First-principles data

We ran r2SCAN ΔSCF on an In atom (with a share of the trapped electrons; neighbours O at 2.14, 2.20, 2.22, 2.30 and 2.53 Å; nearest metal In at 2.93 Å; 2.17 Å from the defect) at an O vacancy holding one H (charge -1; as H on metal; the missing O was bonded to 2 In and 2 Zn; nearest metals In at 1.9 Å, Zn at 2.1 Å, Zn at 2.1 Å, In at 2.2 Å and Zn at 3.5 Å) in amorphous In-Zn-O with In:Zn = 1:2 (remark: not checked against measurements; a learned potential made the glass; it may ionize in a larger cell; metals trap two of the electrons, and in HSE06 such forms are almost never as stable as charge +1; without the cell's charged background, about 0.2 eV higher per unit of positive charge) and found that its In 3d BE shift vs. mean In BE of the defect-free film is -0.78 eV.
When the Ba_Hf-Sn_Hf complex in monoclinic HfO₂ (charge -1, spin 1/2, about C1 symmetry, nucleus: Hf with 7 O at 1.98 to 2.34 Å, 2.23 Å from the atom with the most spin) is calculated with r2SCAN on HSE06 geometries (remark: the isotropic part lacks core polarization), the Hf-177 isotropic HFCC is -18.9 MHz and the ¹⁷⁷Hf dipolar HFC A_dip (A∥ = A_iso + 2A_dip) is -0.60 MHz.
We ran DFT-r2SCAN on one impact of a neutral 25 eV He atom on bare W(100) (incident along the normal, on a line that passes 1.16 Å from W at the top and 1.63 Å from W at the top, slab at 0 K) (remark: not checked against measurements; a longer run might end differently; one trajectory, not a mean) and found that its lasting ΔE: relaxed slab with He and whatever it lost, at rest, minus pristine slab and free He is 5.71 eV.
When a Si atom (bonded to 4 O at 1.58 to 1.76 Å; 2.4 Å from the defect's centre; 6.0 Å into the amorphous SiO2 from the other interface) at interstitial H (charge +1; 4.9 Å into the amorphous SiO2 from the interface) in a stack of SiO₂/Si₀.₇₅Ge₀.₂₅(110) stack with the Si₀.₇₅Ge₀.₂₅ coherently strained to silicon is calculated with PBEsol ΔSCF on HSE06 geometries (remark: atoms' shifts narrowly missed their lab check; one small model of the interface; a final state kept from drawing electrons into an empty level; the frozen core made Si's shifts 12% too large in test molecules; includes this model's interface dipole), the ΔE_B(Si 2p) with respect to the mean E_B inside the Si₀.₇₅Ge₀.₂₅ without the defect is 5.37 eV, the initial-state contribution to the Si 2p core-level shift relative to the mean line position inside defect-free Si₀.₇₅Ge₀.₂₅ is 2.94 eV and the contribution of final-state effects to the silicon 2p XPS peak shift from the mean position inside the Si₀.₇₅Ge₀.₂₅ without the defect is 2.43 eV.
When an O atom (bonded to 1 In and 2 Ga; 3.36 Å from the defect) at an O vacancy (charge +2; the missing O was bonded to 2 Ga and 1 Zn; nearest metals Ga at 1.9 Å, Zn at 2.1 Å, Ga at 2.6 Å, Ga at 3.4 Å and Ga at 3.4 Å) in amorphous In-Ga-Zn oxide (In:Ga:Zn = 1:4:1) is calculated with DFT-r2SCAN (remark: not checked against measurements; a learned potential made the glass; includes a lasting rearrangement of the glass; without the cell's charged background, about 0.2 eV higher per unit of positive charge; with the core hole its sign may differ), the initial-state O 1s core-level shift (CLS) from the mean O binding energy in the defect-free film is -0.10 eV and the defect-induced initial-state shift in the O 1s binding energy of the same atom is -0.22 eV.
We ran dielectric-dependent r2SCAN hybrid on r2SCAN geometries on He_i at the 90° C-core Shockley partial in SiC (F4̄3m) (Burgers vector 1/6⟨112⟩, line along ⟨110⟩, glide plane (111), core structure: glide set, with the double-period reconstruction, one defect per 12.3 Å of line) (remark: the same calculation in r2SCAN missed its lab check in Si) and found that its defect–dislocation binding energy for q = 0, positive for attraction is 1.18 eV.
When an ordered monolayer of the alcohol C8H18O (R-OH → RO* + ½ H2, R = octyl) on clean TiN(100) surface (3.2 molecules per nm², 2 per cell) is calculated with rev-vdW-DF2 (remark: not checked against measurements), the grafting energy per molecule from the vapour onto the ungrafted surface (favourable when negative) is -1.81 eV, the reaction energy per unit area relative to the uncoated surface and gas-phase molecules (negative = favorable) is -5.8 eV/nm² and the substrate work function before coating is 3.19 eV.
When a C atom (bonded to H and 2 C) of intact adsorbed CpH on bare NiSi(010), in the setting Pnma, whose b is the shortest axis (coverage 0.89 per nm²) is calculated with PBEsol ΔSCF on r2SCAN+rVV10 geometries (remark: not checked against measurements; the thin slab distorts; the surface is metastable, as it has a lower form), the core-level C 1s binding-energy shift (relative to C bonded to H and 2 C in gaseous CpH, 1.35 and 1.46 Å from its heavy neighbours, after adding the adsorbate-free surface's work function) is -1.57 eV.
We ran r2SCAN on HSE06 geometries on Be on Ga's site next to Fe on Ga's site in beta-Ga2O3 (C2/m) (charge -1, spin 5/2, on the Ga site with 4 O at a mean 1.84 Å and the Ga site with 6 O at a mean 2.00 Å, about C1 symmetry, nucleus: O with 1 Be at 1.69 Å, 1 Fe at 1.91 Å and 1 Ga at 1.93 Å, 1.91 Å from the atom with the most spin) and found that its C_Q(¹⁷O) is 3.07 MHz and its local spin population from Voronoi analysis is 0.225 electrons.
We ran r2SCAN+rVV10 on an anatase TiO₂ supercell of 16 formula units with 1 Ti replaced by Er and 1 H added interstitially (lowest arrangement found, stress-free, space group Pm) (remark: not checked against measurements) and found that its mean bond distance around Ti is 1.945 Å, its Ti effective coordination number is 5.8, its mean bond distance around Er is 2.157 Å, its Er effective coordination number is 5.9, its mean bond distance around H is 0.973 Å and its H effective coordination number is 1.
When V at the Σ9 symmetric tilt boundary with GB plane (114) and tilt axis [11̄0] in bcc Mo (one solute atom per 0.84 nm²) is calculated with DFT-r2SCAN (remark: only its sign was checked against measurements), the effect of solute on work of separation, per solute atom, Rice-Wang (positive = cohesion-enhancing, negative = embrittling), without solute rearrangement to other surface sites is 0.19 eV and the change in work of separation per area, solute retained at the site exposed by cleavage is 0.04 J m⁻².
When an F atom (bonded to Si of the surface; one of 3 alike) of reacted ClF3 (split into Cl (on N) and 3 × F (on Si)) on clean β-Si₃N₄(0001) surface (coverage 0.67 per nm²) is calculated with HSE06 ΔSCF on r2SCAN+rVV10 geometries (remark: not checked against measurements; the surface is metastable, as it has a lower form; other products may be lower), the F 1s binding energy shift with respect to the mean F bonded to Cl in the free ClF₃ molecule (3 atoms) is -1.59 eV.